Os [P63/mmc, No. 194], γ-line for a rigid shift of 1/3[-12-10] on the (10-10) plane by RPBE on r²SCAN geometries (remark: not checked against measurements; the true top may lie between two points) => unstable stacking fault energy γ_usf with in-plane relaxation also allowed 1374 mJ/m²
amorphous InGaZnO4 (cooled at 3 K/ps), O atom (bonded to 3 Ga at 1.86 to 2.05 Å), defect-free, quenched sample 5 by r²SCAN with semicore states (remark: such values missed their lab check; a learned potential made the glass) => ¹⁷O quadrupolar coupling constant C_Q 3.42 MHz